First-principles data

a mean-field microkinetic model on optB88-vdW//rev-vdW-DF2 (worse than guessing on published processes) run on thermal ALD of Ru on Ru(0001) from Ru(tmm)(CO)3, then O2, doses: 10 Pa for 2 s then 100 Pa for 10 s, with 5 s purges, tmm: trimethylenemethane (remark: this model missed its lab check; the model has no sink for the precursor's carbon, so any that stays limits growth; no sign that the precursor is stable) finished: maximum ALD window temperature in a 50–400 °C scan = 350 °C
a mean-field microkinetic model on rev-vdW-DF2 (worse than guessing on published processes) run on thermal ALD of Ir on Ir(211) from Ir(CH2CHCHCH2)Cp, then NH3, doses: 10 Pa for 2 s then 100 Pa for 10 s, with 5 s purges (remark: this model missed its lab check; every site acts as a step edge in the model; the precursor already loosens a ligand as it lands; the model has no sink for the precursor's carbon, so any that stays limits growth; no sign that the precursor is stable; rests on which adsorbates are assumed to crowd each other; the precursor may go on decomposing, so the real window may end far lower; the film may be impure) finished: maximum ALD window temperature in a 50–400 °C scan = 400 °C
a mean-field microkinetic model on optB88-vdW//rev-vdW-DF2 (worse than guessing on published processes) run on RhCp(cod)/NH3 thermal ALD process for Rh on Rh(111), doses: 10 Pa for 2 s then 100 Pa for 10 s, with 5 s purges, cod: 1,5-cyclooctadiene (remark: this model missed its lab check; the model has no sink for the precursor's carbon, so any that stays limits growth; no sign that the precursor is stable; near this end, the cycles swing, perhaps falsely, and their mean is taken) finished: maximum ALD window temperature in a 50–400 °C scan = 400 °C
a mean-field microkinetic model on rev-vdW-DF2 (worse than guessing on published processes) run on Mo(C6H6)(CO)3 + O2 + CH3OH thermal ALD of Mo on an Mo(110) substrate, reactants dosed in the order listed, doses: 10 Pa for 2 s then 100 Pa for 10 s then 100 Pa for 10 s, with 5 s purges (remark: this model missed its lab check; the model has no sink for the precursor's carbon, so any that stays limits growth; no sign that the precursor is stable; saturation is unsure, as dense layers rebuild the surface; rests on which adsorbates are assumed to crowd each other; the precursor may go on decomposing, so the real window may end far lower; the film may be impure) finished: maximum ALD window temperature in a 50–400 °C scan = 300 °C
a mean-field microkinetic model on rev-vdW-DF2 (worse than guessing on published processes) run on thermal ALD of RuSi on Ru/Si-terminated CsCl-type RuSi(110) from Ru(acac)3, then SiCl4, then H2, doses: 10 Pa for 2 s then 100 Pa for 10 s then 100 Pa for 10 s, with 5 s purges, acac: acetylacetonate (remark: this model missed its lab check; the model has no sink for the precursor's carbon, so any that stays limits growth; no sign that the precursor is stable; some by-products' volatility is assumed; saturation is unsure, as dense layers rebuild the surface; the precursor may go on decomposing, so the real window may end far lower; the film may be impure) finished: maximum ALD window temperature in a 50–400 °C scan = 400 °C